hybrid DFT (HSE06) gives a nearest-neighbor Y<sub>Zr</sub>–H<sub>i</sub> pair in ZrHfO<sub>4</sub> [Pc] (polar orthorhombic phase, Hf and Zr in alternate (001) planes, charge -1, spin 1/2, about C1 symmetry, nucleus: H with 1 O at 1.01 Å, 2 Hf at 2.40 to 2.41 Å, 1 Zr at 2.50 Å and 1 Y at 2.69 Å, part of the defect, 2.5 Å from the atom with the most spin) (remark: this charge is never the stable one) a ¹H HFC A<sub>xx</sub> (principal value of smallest magnitude) of -2.28 MHz, a ¹H A-tensor principal component of second-largest magnitude of -5.86 MHz and a largest-magnitude eigenvalue of A(¹H) of 53.5 MHz.